Simulation summary

At the r2SCAN on HSE06 geometries level, a defect pair of a germanium-on-indium substitution and a nitrogen-on-oxygen substitution in bixbyite indium oxide (charge +3, spin 1/2, on the In site with 6 O at a mean 2.19 Å, about C1 symmetry, nucleus: In with 6 O at 2.11 to 2.33 Å, 3.19 Å from the atom with the most spin) (remark: the isotropic part lacks core polarization) shows an A_iso(¹¹⁵In) of 42.9 MHz and an anisotropic ¹¹⁵In hyperfine interaction constant b (A∥ = a + 2b) of 5.81 MHz.

According to PBEsol on HSE06 geometries, a defect pair of a silicon-on-gallium substitution and an oxygen interstitial in IGZO (InGaZnO4) in P2/m (Ga and Zn ordered in rows, charge 0, spin 1/2, about C1 symmetry, nucleus: In with 6 O at 2.14 to 2.26 Å, 3.59 Å from the atom with the most spin) (remark: this charge is never the stable one; the isotropic part lacks core polarization) has an A_iso(¹¹⁵In) of 1.98 MHz and an anisotropic ¹¹⁵In hyperfine interaction constant b (A∥ = a + 2b) of 0.34 MHz.